Simulation summary

compound & symmetry & system & theory & remark & result \\
\hline
K4SiGeP4 & I222 & -2% uniaxial strain along [001] & PET-MAD-S 1.6+D3(BJ) (machine-learned potential) & - & energy relative to the unstrained cell 1.627 meV/atom; uniaxial stress, positive in tension -1.000 GPa \\
GaAl3N4 & C2/m & -1.5% biaxial strain in the (001) plane & PET-MAD-S 1.6 (machine-learned potential) & - & energy relative to the unstrained cell 6.363 meV/atom; mean in-plane stress, positive in tension -8.252 GPa \\
trigonal Ca1 F6 V1 Zn1 & P312, trigonal & +1.2% isotropic strain within the (0001) plane & MACE-MPA-0 (machine-learned potential) & - & energy relative to the unstrained cell 1.113 meV/atom; mean in-plane stress, positive in tension 1.089 GPa \\
monoclinic As1 In5 P3 Sb1 & Cm, monoclinic & +2.25% isotropic strain within the (001) plane & LDA & - & energy relative to the unstrained cell 8.289 meV/atom; mean in-plane stress, positive in tension 2.129 GPa \\
rhombohedral Cl6 Li2 Rb1 Y1 & R-3, rhombohedral & [0001], [1-100] shear strain component = +5.4% & r2SCAN & - & energy relative to the unstrained cell 1.472 meV/atom; shear stress 0.298 GPa \\
rhombohedral In1 S2 Sc1 & R3m, rhombohedral & -1.2% isotropic strain within the (0001) plane & BLYP & - & energy relative to the unstrained cell 2.294 meV/atom; mean in-plane stress, positive in tension -1.232 GPa \\
TiGeO4 & I-4m2 & -1.2% biaxial strain in the (110) plane & optB88-vdW & - & energy relative to the unstrained cell 2.460 meV/atom; mean in-plane stress, positive in tension -2.930 GPa \\
L12 TaRh$_3$ & - & [110], [001] shear strain component = +2.25% & PET-OMat-S (machine-learned potential) & - & energy relative to the unstrained cell 4.409 meV/atom; shear stress 4.265 GPa \\
wurtzite AlSb & P63mc & +1.5% biaxial strain in the (0001) plane & PET-OMAD-S (machine-learned potential) & - & energy relative to the unstrained cell 4.590 meV/atom; mean in-plane stress, positive in tension 1.679 GPa \\
trigonal C5 Ge1 Si5 Sn1 & P3m1, trigonal & +1.6% (0001) biaxial strain, out-of-plane dimension fixed & PBEsol & doubtful & energy relative to the unstrained cell 7.662 meV/atom \\
monoclinic Al2 As5 Ga2 In1 & Cm, monoclinic & -1.2% isotropic strain within the (010) plane & PBEsol & - & energy relative to the unstrained cell 3.026 meV/atom; mean in-plane stress, positive in tension -1.717 GPa \\
In1 P1 & - & [001], [110] shear strain component = +3.6% & r2SCAN & - & energy relative to the unstrained cell 4.778 meV/atom; shear stress 1.650 GPa \\
orthorhombic Al2 Co3 Ge2 & Immm, orthorhombic & +1% (100) biaxial strain, out-of-plane dimension fixed & CHGNet 0.3.0 (machine-learned potential) & - & energy relative to the unstrained cell 2.162 meV/atom; mean in-plane stress, positive in tension 2.648 GPa \\
tetragonal Al1 B1 Ga2 N4 & P-42m, tetragonal & +1.5% isotropic strain within the (001) plane & PET-OMAD-S (machine-learned potential) & - & energy relative to the unstrained cell 4.585 meV/atom; mean in-plane stress, positive in tension 5.005 GPa \\
tetragonal As1 B2 P1 & P-4m2, tetragonal & [100], [001] shear strain component = +4.5% & GFN1-xTB (tight binding) & - & energy relative to the unstrained cell 12.29 meV/atom; shear stress 6.983 GPa \\
orthorhombic Ga1 O1 & Imm2, orthorhombic & uniaxial [010] strain of -1% & vdW-DF3-opt1 & - & energy relative to the unstrained cell 0.664 meV/atom; uniaxial stress, positive in tension -0.909 GPa \\